Simulation summary

hybrid DFT (HSE06) run on quartz (SiO2) (space group P3221), interstitial Fe, charge +1, spin 3/2, about C2 symmetry, nucleus: Si with 4 O at 1.60 to 1.65 Å, 2.94 Å from the atom with the most spin, mean of 2 alike finished: net spin on the atom (in its Voronoi cell) = -0.003 electrons
PBEsol on HSE06 geometries run on cassiterite (SnO2), oxygen–tin divacancy, charge -1, spin 1/2, about C1 symmetry, nucleus: Sn with 6 O at 2.02 to 2.08 Å, 3.93 Å from the atom with the most spin finished: net spin on the atom (in its Voronoi cell) = 0.000 electrons
r²SCAN on HSE06 geometries run on diamond cubic Si, complex formed by Ge at a substitutional site and Zn at a substitutional site, charge 0, spin 1, about Cs symmetry, nucleus: Si with 3 Si at 2.33 to 2.35 Å and 1 Zn at 2.44 Å, 3.92 Å from the atom with the most spin, mean of 2 alike (remark: the ground state is unsure) finished: net spin on the atom (in its Voronoi cell) = 0.192 electrons
hybrid DFT (HSE06) run on ordered Hf0.5Zr0.5O2 (space group Pc), complex formed by a F-for-O substitution and interstitial H, polar orthorhombic phase, Hf and Zr in alternate (001) planes, charge -1, spin 1/2, on the O site with 1 Hf and 2 Zr at a mean 2.11 Å, about C1 symmetry, nucleus: Zr with 1 H at 2.04 Å, 6 O at 2.06 to 2.55 Å and 1 F at 2.50 Å, 3.51 Å from the atom with the most spin (remark: this charge is never the stable one) finished: net spin on the atom (in its Voronoi cell) = 0.246 electrons, net s spin on the atom (in its PAW sphere) = 0.023 electrons, net d spin on the atom (in its PAW sphere) = 0.180 electrons, net f spin on the atom (in its PAW sphere) = 0.001 electrons
r²SCAN on HSE06 geometries run on m-HfO2, S-for-O substitution, charge +1, spin 1/2, on the O site with 3 Hf at a mean 2.08 Å, about C1 symmetry, nucleus: Hf with 6 O at 2.06 to 2.17 Å and 1 S at 2.44 Å, 2.44 Å from the atom with the most spin (remark: this charge is never the stable one) finished: net spin on the atom (in its Voronoi cell) = -0.004 electrons
DD-PBE0 on HSE06 geometries run on 3C-SiC (space group F-43m), B on C's site, 3C polytype, charge 0, spin 1/2, about C1 symmetry, nucleus: Si with 3 C at 1.87 to 1.88 Å and 1 B at 2.02 Å, 2.02 Å from the atom with the most spin finished: net spin on the atom (in its Voronoi cell) = 0.119 electrons
r²SCAN on HSE06 geometries run on zinc blende Si0.5Ge0.5, germanium–silicon divacancy, an ordered alloy, charge -3, spin 1/2, about C1 symmetry, nucleus: Si with 4 Ge at 2.41 to 2.45 Å, 5.57 Å from the atom with the most spin (remark: sensitive to the k-mesh) finished: net spin on the atom (in its Voronoi cell) = 0.030 electrons
DD-PBE0 on HSE06 geometries run on β-Si3N4 (space group P63/m), Ta-for-Si substitution, charge 0, spin 1/2, about Cs symmetry, nucleus: Si with 4 N at 1.69 to 1.74 Å, 3.04 Å from the atom with the most spin, mean of 2 alike finished: net spin on the atom (in its Voronoi cell) = 0.012 electrons
r²SCAN on HSE06 geometries run on Si2N2O (space group Cmc21), Fe on Si's site, charge +1, spin 3/2, about C1 symmetry, nucleus: Si with 1 O at 1.61 Å and 3 N at 1.71 to 1.75 Å, 3.04 Å from the atom with the most spin (remark: the ground state is unsure) finished: net spin on the atom (in its Voronoi cell) = 0.015 electrons
hybrid DFT (HSE06) run on zinc-blende GaAs (space group F-43m), F on As's site, charge +1, spin 1/2, about Cs symmetry, nucleus: Ga with 4 As at 2.45 to 2.47 Å, 4.06 Å from the atom with the most spin (remark: this charge is never the stable one) finished: net spin on the atom (in its Voronoi cell) = 0.021 electrons, net s spin on the atom (in its PAW sphere) = 0.007 electrons, net p spin on the atom (in its PAW sphere) = 0.010 electrons, net d spin on the atom (in its PAW sphere) = 0.002 electrons
DD-PBE0 on HSE06 geometries run on diamond-cubic Ge (space group Fd-3m), vacancy, at the measured lattice, charge -3, spin 1/2, about C1 symmetry, nucleus: Ge with 4 Ge at 2.46 to 2.54 Å, 5.57 Å from the atom with the most spin (remark: probably depends on the cell's size; sensitive to the k-mesh) finished: net spin on the atom (in its Voronoi cell) = 0.054 electrons
hybrid DFT (HSE06) run on C-type Y2O3, Y vacancy, charge +1, spin 1, on the Y site with 6 O at a mean 2.28 Å, about C1 symmetry, nucleus: Y with 6 O at 2.21 to 2.33 Å, 2.28 Å from the atom with the most spin (remark: the state is in doubt) finished: net spin on the atom (in its Voronoi cell) = -0.009 electrons, net s spin on the atom (in its PAW sphere) = -0.001 electrons, net p spin on the atom (in its PAW sphere) = -0.006 electrons, net d spin on the atom (in its PAW sphere) = -0.011 electrons, net f spin on the atom (in its PAW sphere) = 0.001 electrons